formula, system, method, remark, result
WOBr3 adsorbed on W(110), -, detailed balance with unit sticking on r2SCAN+rVV10//rev-vdW-DF2, "the same calculation in rev-vdW-DF2 missed its lab check on binding energies; a bond is so stretched that an adsorbate may be little more than its pieces; some starts fell apart, so it may be short-lived", log10 of the desorption rate constant in s⁻¹ (200 °C) -41.4; log10 of the desorption rate constant in s⁻¹ (300 °C) -30.9; log10 of the desorption rate constant in s⁻¹ (400 °C) -23.5
a-InGaZnO4 at a low density of 5.53 g/cm³, "Zn atom (bonded to 5 O at 1.90 to 2.27 Å), pristine, quenched model 4", r2SCAN with semicore states, such values missed their lab check; a learned potential made the glass, quadrupole coupling C_Q of ⁶⁷Zn -21.3 MHz